| Compound | Space group | System | Functional | Remark | Result | measured |
|---|---|---|---|---|---|---|
| LaHfSbO6 | P312 | +0.5% biaxial strain in the (11-20) plane | PBEsol0 | - | calculated bandgap energy 5.80 eV | - |
| Br1 Cl4 Cs2 I1 Rh1 | No. 107 | - | PBEsol+DMFT | - | largest lasting magnetic moment of any d shell in the paramagnetic regime 0.625 μB; largest unscreened (instantaneous) d-shell local moment 1.364 μB | - |
| vanadium tantalum niobium nitride VTaNbN3 | No. 156 | at 6 GPa | r2SCAN | - | density of states N(E) averaged over approximately EF ± 0.2 eV 0.576 states/eV per atom | - |
| cubic Laves phase HfCo2 | - | - | PBEsol | - | density of states N(E) averaged over approximately EF ± 0.2 eV 1.338 states/eV per atom; spin polarization P close to the Fermi level 0.95 %; shear modulus (VRH average) 104.4 GPa; VRH-averaged elastic modulus E 265.2 GPa; elastic stiffness coefficient c11 306.7 GPa; elastic stiffness coefficient c12 135.1 GPa | C11 = 256 GPa |
| PbGeAs2 | P-4m2 | - | vdW-DF | doubtful: it relaxed to a cell whose proportions differ from the given one's by over 8%; without LO-TO splitting | top zone-centre optical mode 188 cm⁻¹ | - |
| ruthenium silver fluoride RuAgF6 | No. 148 | uniaxial [0001] strain of +2.4% | HLE17 | - | magnetic moment per atom 0.38 μ_B/atom | - |
| magnesium cadmium zinc telluride Mg2Cd2ZnTe5 | No. 160 | - | PBEsol | - | mean atomic volume 25.8 A^3/atom | - |
| LaSn2TaO6 | R-3 | - | r2SCAN | - | effective mass of electrons 0.50 m₀ | - |
| cadmium beryllium selenide Cd2Be3Se5 | No. 119 | - | revTPSS | - | effective mass of electrons 0.17 m₀ | - |
| barium silver hafnium selenide BaAg2HfSe4 | No. 23 | - | r2SCAN | - | harmonic average of the effective mass of holes over crystal directions 0.364 m₀; shear modulus (VRH average) 11.05 GPa; VRH-averaged elastic modulus E 29.80 GPa; Poisson's ratio (Voigt–Reuss–Hill average) 0.349; longitudinal sound velocity vl (polycrystalline) 2.772 km s⁻¹ | - |
| rock-salt columbium carbide | No. 225 | [110], [001] shear strain component = +1.12% | MS2 | - | total energy per atom referenced to zero strain 0.743 meV per atom; tangential stress 1.940 GPa | - |
| Ni-Au-Sn compound NiAuSn | No. 139 | - | LDA | doubtful: it includes the strain energy of another functional's geometry | ΔEf -0.07 eV atom⁻¹ | - |
| Fe-Ni-Zn compound FeNi4Zn3 | No. 123 | (001)-plane biaxial strain: -1% | PBEsol | - | unit-cell edge length a 2.575 Å; length of lattice vector c 13.57 Å; theoretical density 8.979 g cm⁻³; mean nearest-neighbour (NN) spacing 2.479 Å; shortest center-to-vertex distance in the Ni coordination polyhedron 2.454 Å; distance from nickel to the furthest atom in its first coordination sphere 2.575 Å | - |
| Mo1 S2 Te2 Ti1 | No. 187 | (0001) biaxial strain, ε∥ = +2.25%, ε⊥ = 0 | r2SCAN+rVV10 | - | density of states N(E) averaged over approximately EF ± 0.2 eV 0.570 states/eV per atom; spin polarization P close to the Fermi level 43.48 %; highest spin magnetic moment among all atomic sites 0.172 μB | - |
| V-Cr-Fe compound VCrFe | No. 129 | - | TM | doubtful | mean atomic volume 11.7 A^3/atom | - |
| W-Mo-Pt compound W3Mo3Pt2 | No. 115 | (001)-plane biaxial strain: +1.2% | r2SCAN | - | unit-cell edge length a 4.017 Å; length of lattice vector c 7.771 Å; theoretical density 16.29 g cm⁻³; mean nearest-neighbour (NN) spacing 2.793 Å; shortest center-to-vertex distance in the Mo coordination polyhedron 2.792 Å; distance from molybdenum to the furthest atom in its first coordination sphere 2.840 Å | - |
| Zr-Ni-Al compound Zr5Ni4Al | No. 83 | - | r2SCAN | - | density of states N(E) averaged over approximately EF ± 0.2 eV 0.618 states/eV per atom | - |
| Mn-Au-Ag compound MnAu2Ag6 | No. 2 | uniaxial [100] strain of +1% | HISS | - | density of states N(E) averaged over approximately EF ± 0.2 eV 0.238 states/eV per atom; spin polarization P close to the Fermi level -5.93 %; highest spin magnetic moment among all atomic sites 4.630 μB | - |
| titanium tungsten palladium silicide TiWPd2Si2 | No. 11 | lattice fixed to that of TiWNi2Si2 | r2SCAN | - | density of states N(E) averaged over approximately EF ± 0.4 eV 0.504 states/eV per atom | - |
| Bi1 La2 O4 Te2 Y1 | No. 38 | - | PBEsol | - | calculated bandgap energy 1.07 eV | - |
| manganese silicide Mn4Si7 | No. 116 | uniaxial [001] strain of +0.8% | HSE06 | - | effective mass of electrons 1.41 m₀ | - |
| W-Co-Zn compound WCo2Zn | No. 123 | - | rMS-RPBEl | - | density of states N(E) averaged over approximately EF ± 0.2 eV 0.643 states/eV per atom; average Fermi velocity 4.503 10⁵ m/s | - |
| Sc4PSe3 | I4/mmm | - | BEEF-vdW | - | ΔEf -1.58 eV atom⁻¹ | - |
| B2 Ga1 In4 Sb7 | No. 44 | - | MACE-MPA-0 (machine-learned potential) | without LO-TO splitting | top zone-centre optical mode 451 cm⁻¹ | - |